DFT results

- ordered BeGe0.5Si0.5N2 [Pmn21]: a search for surface states (r²SCAN) calculated energy range of the band gap covered by surface states 0.14 eV, calculated in-gap extent of occupied surface states above the bulk VBM 0.00 eV, calculated extension of empty surface states into the gap from the conduction band edge 0.14 eV
- MgMnF5 [C2/c]: r²SCAN+rVV10 (remark: the magnetic order is undecided) magnetization M 0.00 Bohr magnetons per atom
- ordered BeSiAs1.5P0.5 [C2]: HSE06 hybrid DFT calculated lowest direct bandgap 1.65 eV, calculated band-gap energy (incl. SOC) 1.51 eV
- TlHoTe4 [P4/nbm], (001) surface: r²SCAN+rVV10 (remark: may be polar) surface energy per unit area 0.45 J m⁻²